First-principles data

According to TASK, V_O with NH added near the interface between amorphous Al₂O₃ and β-Ga₂O₃(2̄01) (1.1 Å into the β-Ga2O3 from interface 1) (remark: one site in one model; shallow levels aren't counted; the passivant doesn't stay bonded at the defect; includes a wider rearrangement of the stack) has a stable charge with the Fermi level at the VBM of β-Ga2O3 of 2 e and a stable charge with the Fermi level at the CBM of β-Ga2O3 of 0.00 e.
At the ωB97X-D3(BJ) level, the gas-phase protolysis BH(CH3)2 + H2 → BH2CH3 + CH4 shows a reaction entropy at 298 K and 1 bar of 14.3 J/(mol K) and a zero-point contribution to the reaction enthalpy of 15.2 kJ/mol.
According to r2SCAN on HSE06 geometries, a nearest-neighbor Zr_Al–Mg_Al pair in corundum (aluminium oxide) (charge +1, spin 1/2, about C1 symmetry, nucleus: O with 4 Al at 1.89 to 2.07 Å, 2.37 Å from the atom with the most spin) has a quadrupole coupling eQVzz/h of ¹⁷O of -3.25 MHz and a net spin on the atom (in its Voronoi cell) of 0.289 electrons.
According to HSE06 ΔSCF on r2SCAN+rVV10 geometries, a Cl atom (in Cl2OS; bonded to S; Cl-S 2.43 Å) of reacted SOCl2 (turned into CH3Cl2OS (with CH3 from the slab, on Si)) on SiO₂(101) (α-cristobalite, OSiMe3: 2.4 nm⁻², OH: 2.4 nm⁻²) (coverage 0.61 per nm²) (remark: its lab check passed, but had no case like this; one of several forms of this termination; other products may be lower) has a core-level Cl 2p3/2 binding energy (from the vacuum level of the adsorbate-free surface, calibrated to one measured line) of 201.91 eV.
According to RPBE on r2SCAN geometries, Sn migration by the vacancy mechanism in VN (space group P-6m2) (on V's site, paired with a vacancy of V) (remark: the same calculation in r2SCAN missed its lab check; a structure wasn't relaxed in its final electronic state) has an activation energy of diffusion at a fixed vacancy concentration of 1.92 eV.
According to r²SCAN, a Ga atom (bonded to 5 O; 3.88 Å from the defect) at interstitial H (charge -1; as a hydroxyl; nearest metals Zn at 2.4 Å, In at 2.6 Å, In at 2.7 Å, In at 3.0 Å and In at 3.3 Å) in a-In–Ga–Zn–O with cation ratio In:Ga:Zn = 4:1:1 (remark: not checked against measurements; a learned potential made the glass; metals trap two of the electrons, and in HSE06 such forms are almost never as stable as charge +1; includes a lasting rearrangement of the glass; without the cell's charged background, about 0.2 eV higher per unit of positive charge; with the core hole its sign may differ) has an initial-state Ga 1s binding-energy shift (relative to its element's mean in the defect-free film) of -0.06 eV and an initial-state Ga 1s binding-energy shift (relative to the same atom without the defect) of 0.10 eV.
At the PBEsol on HSE06 geometries level, a nearest-neighbor V_O–Al_La pair in A-lanthanum(III) oxide (charge -1, spin 1/2, on the O site with 4 La at a mean 2.39 Å, about Cs symmetry, nucleus: La with 6 O at 2.35 to 2.86 Å, 3.83 Å from the atom with the most spin) (remark: hardly checked against measurements for such a metal; the orbital term is left out, and may be large; the isotropic part lacks core polarization) shows an isotropic ¹³⁹La hyperfine coupling a of 127 MHz and an axial ¹³⁹La hyperfine coupling b (A∥ = a + 2b) of 6.46 MHz.
At the B3LYP-D4/C-PCM with no outer waters level, aqueous [Hg(C2H3O2)(OH)(H2O)2] (distorted seesaw, singlet, ligand bound by 1 carboxyl O; ligand, in any protonation state: acetate) shows a bond length from Hg to the ligand's carboxyl O of 2.073 Å, a bond length from Hg to hydroxide of 2.020 Å, a shortest bond length from Hg to water of 2.729 Å and a longest bond length from Hg to water of 2.776 Å.
According to HSE06, Si on Ga's site next to a vacancy of Ga in zinc-blende GaAs (space group F-43m) (charge 0, spin 1, about C1 symmetry, nucleus: As with 3 Ga at 2.43 to 2.46 Å, 3.66 Å from the atom with the most spin) (remark: the ground state is unsure) has a net spin on the atom (in its Voronoi cell) of 0.099 electrons, a net s spin on the atom (in its PAW sphere) of 0.013 electrons, a net p spin on the atom (in its PAW sphere) of 0.046 electrons and a net d spin on the atom (in its PAW sphere) of 0.001 electrons.
At the r²SCAN level, CdSe:Al (wurtzite, P6₃mc) with Al replacing 1.39% of the Cd atoms (2.4×10²⁰ cm⁻³) (periodic array of neutral dopants, at the undoped r2SCAN+rVV10 lattice, no spin-orbit coupling) (remark: the same calculation in HSE06 missed its lab check) shows a Fermi level above the valence band edge of 1.922 eV, a rise of the absorption edge of 0.893 eV, an optical effective mass of the electrons of 0.262 m_e and a unscreened plasma energy of 1.13 eV.
At the r2SCAN+rVV10 level, a Si dangling bond (backed by two Si and one O) near the interface of HfSiO4 on Si(001) (0.7 Å into the Si from interface 1, the upper (001) face of Si against HfSiO4, total charge 0, reaction: Si-H + HCl → Si-Cl + H2) (remark: one path at one site in one model; not checked against measurements) shows a forward barrier of 0.71 eV.
According to RPBE//rev-vdW-DF2, SiH₃SiH₂SiH₂ on Si-terminated Mo₃Si(110) with 8.9 preadsorbed Si atoms per nm² (1.35 nm² cell) (remark: the same calculation in rev-vdW-DF2 missed its lab check on clean surfaces; an adsorbate has partly split) has a change in adsorption energy from the clean surface (positive if weaker) of 1.09 eV.
According to ωB97M-V/SMD//B3LYP-D4, hydrolytic cleavage of the germanium–oxygen bond of the GeO model compound Ge(OH)-OGeOH by H₃O⁺ in aqueous acid (3 further explicit waters, etchant at 1 mol/L, associative path) (remark: this method missed its lab check) has an electronic energy of the third intermediate relative to the separated reactants (adduct) of -54.0 kJ/mol, an electronic energy of the fourth transition state relative to the separated reactants (Ge-O breaks) of -56.1 kJ/mol and an electronic energy of the product complex relative to the separated reactants of -77.4 kJ/mol.
According to HSE06-D3(BJ)//r2SCAN+rVV10, the reaction ZrCp(NMe2)3 → Zr(C5H5)(NMe2)2* + NMe2* (dissociative adsorption) on bare (101̄0) surface of wurtzite ZnO (1.34 nm² cell) (remark: not checked against measurements) has an adsorption energy before reaction (negative if bound) of -3.16 eV, a reaction energy (from the separated reactants to the product) of -3.31 eV and a reaction energy (from the separated reactants to the product, at the best site found) of -4.09 eV.
At the rev-vdW-DF2 level, SiH2N(CH3)2 adsorbed on Mo/Si-terminated tetragonal MoSi2(110) shows a shortest bond from adsorbate N to surface Si of 2.02 Å, a shortest bond from adsorbate Si to surface Mo of 2.52 Å, a shortest bond from adsorbate Si to surface Si of 2.85 Å, a C-N bond length within the adsorbate of 1.48 Å, a N-Si bond length within the adsorbate of 1.92 Å and a Si-H bond length within the adsorbate of 1.51 Å.
According to PBEsol (partly with r2SCAN force constants) + T-matrix, the Pᵢ defect in monoclinic hafnium dioxide (charge +3) (remark: not checked against measurements; the defect's scattering is probably a little low; a charged defect's resonance can depend on the cell's size; the host's anharmonic force constants fit less well than usual) has a lowest resonant phonon-scattering frequency (sharp or broad, from the scattering phase shifts) of 4.5 THz.
At the RPBE//r2SCAN+rVV10 level, initially bare α-MoO3(010), after replacing 3.1 O per nm² by 2 F each (1.29 nm² cell) (remark: the slab may be too thin) shows a shift of the vacuum level from the unmodified surface (against the potential deep in the slab) of -0.24 eV.
According to ωB97M-V/SMD//B3LYP-D4, NH₃-assisted water attack on B(OH)F–OSi(OH)₃ with B–O bond rupture in the aqueous phase (molecular model of borosilicate glass) (3 further explicit waters, etchant at 1 mol/L, associative path) (remark: this method missed its lab check) has an electronic energy of the reactant complex relative to the separated reactants of -59.9 kJ/mol, an electronic energy of the first transition state relative to the separated reactants (B-O forms) of -53.4 kJ/mol, an electronic energy of the first intermediate relative to the separated reactants (adduct) of -75.7 kJ/mol, an electronic energy of the second transition state relative to the separated reactants (H transfer) of -75.7 kJ/mol, an electronic energy of the second intermediate relative to the separated reactants (adduct) of -114.2 kJ/mol and an electronic energy of the third transition state relative to the separated reactants (B-O breaks) of -49.3 kJ/mol.
At the LAK on r2SCAN geometries level, an O atom (bonded to 4 Zn; 3.56 Å from the defect) at an O vacancy with one H 2.6 Å away (charge +1; as H on metal; the missing O was bonded to 1 In and 3 Zn; the metals nearest to the vacant site are Zn at 2.4 Å, Zn at 2.6 Å, Zn at 2.7 Å, In at 2.9 Å and Zn at 3.1 Å) in amorphous oxide of In and Zn in the atomic ratio 1:5 (remark: such values missed their lab check; a learned potential made the glass; includes a lasting rearrangement of the glass) shows a quadrupole coupling C_Q of ¹⁷O of 1.39 MHz.
According to r2SCAN+rVV10, a bilayer of SnSSe (Se-Sn-S from the bottom) on GaSe with its upper layer shifted 5/6 of the cell's long diagonal from AbbA AcB stacking (sites lettered from the bottom, anions in capitals, strained to a common lattice, AbbA BaC is at 1/3) (remark: not checked against measurements) has an energy relative to AbbA BaC stacking of 44.02 meV per unit cell, an interlayer spacing between the facing atomic planes of 3.629 Å and an electrostatic potential step (vacuum above minus below) of -336.6 mV.
At the r2SCAN+rVV10 level, a C atom (in C4F3; bonded to F and 2 C) of reacted hexafluorobutadiene (split into 3 × F (on Al) and C4F3 (on Al and N)) on bare (101̄0) face of AlN (coverage 1.08 per nm²) (remark: other products may be lower) shows a bond length C-F of 1.33 Å, a shortest bond length C-C of 1.36 Å, a longest bond length C-C of 1.45 Å and a height above the adsorbate-free surface's top heavy atom of 2.3 Å.
According to HSE06 on r2SCAN geometries, an O atom (bonded to 4 In; 3.35 Å from the defect) at an O vacancy (charge 0; the missing O was bonded to 4 In; nearest metals In at 1.7 Å, In at 2.0 Å, In at 2.3 Å, In at 2.7 Å and In at 3.4 Å) in In₂O₃ in the amorphous phase (remark: such values missed their lab check; a learned potential made the glass) has a quadrupole coupling C_Q of ¹⁷O of -0.83 MHz.
At the harmonic transition-state theory on r2SCAN+rVV10//rev-vdW-DF2 level, the reaction cyclo[C(CH3)(SiCl2)CHCHCHCH]* → cyclo[C(CH3)(SiCl)CHCHCHCH]* + Cl* on Sc/Si-terminated ScSi(010) (axes c < a < b) (remark: the same calculation in rev-vdW-DF2 missed its lab check on barriers; the saddle is mainly another motion than the bond's breaking; further bonds break past the saddle) shows a log10 of the forward rate constant in s⁻¹ (200 °C) of 11.4, a log10 of the forward rate constant in s⁻¹ (300 °C) of 11.7 and a log10 of the forward rate constant in s⁻¹ (400 °C) of 11.9.
At the HSE06 level, an O atom (bonded to 2 Si at 1.60 to 1.61 Å with an angle of 145°; 7.5 Å from the defect's centre; 4.9 Å into the amorphous SiO2 from the other interface) at interstitial H (charge +1; 1.3 Å into the amorphous SiO2 from the interface) in a stack of monoclinic HfO2(001) on amorphous SiO2 (remark: one small model of the interface) shows an intrinsic-atomic-orbital (IAO) charge of O (ground state) of -0.92 e.